First-principles data

1. Ba1 N6 Tc3 (P-62m, #189): DFT (r2SCAN) E_form -0.3 eV/atom
2. Ga1 In5 Li6 Ni3 O15 (C2/c, #15): a learned potential, Reuss's bound at 300 K, on a structure that the potential relaxed and DFT didn't MLIP-predicted bulk modulus (Reuss average) at 300 K 127.1 GPa
3. Be8 Co1 Ga1 (R-3m, #166): DFT (r2SCAN) net magnetization 0.0 μB/atom
4. Al1 Cu5 Zn4 (P-3m1, #164): DFT (r2SCAN) volumetric mass density 7.82 g/cm3, E_hull (compound itself excluded from the hull) 37 meV atom⁻¹, cohesive energy of the solid 3.02 eV/atom, DOS at the Fermi level 0.22 per eV per atom